Calculated properties

At the HISS level, an interstitial nickel atom in m-HfO$_2$ (μ$_{tot}$(q = -1) = 1 μB, μ$_{tot}$(q = -2) = 0 μB) (remark: one charge is never the lowest (negative U); this method missed its lab check) shows a double acceptor level (2-/1-) above E$_v$ of 5.92 eV and a double acceptor level (2-/1-) below E$_c$ of 0.65 eV.